{"compound": "α-quartz SiO2(10-10), vicinal silanol density 7.6 nm⁻²", "system": "band of the O-H stretch of weakly hydrogen-bonded OH bonded to Si (3 modes per cell) at the reacting site before the step O-H* + HfCl4 → O-HfCl3* + HCl, cell area 1.3 nm²", "method": "rev-vdW-DF2", "average length of the stretching bonds [angstrom]": 0.984}